{"compound": "Ti4RhAg", "space_group": "P4/mmm", "method": "r2SCAN", "total magnetic moment per atom [μB per atom]": 0.00}
{"compound": "ZnInO(BO3)", "space_group": "C2/m", "method": "r2SCAN", "total magnetic moment per atom [μB per atom]": 0.00}
{"compound": "Ge3As2S3", "space_group": "Pmn21", "method": "r²SCAN+rVV10", "total magnetic moment per atom [μB per atom]": 0.00}
{"compound": "PdPtCl6", "space_group": "P-1", "method": "r²SCAN+rVV10", "total magnetic moment per atom [μB per atom]": 0.00}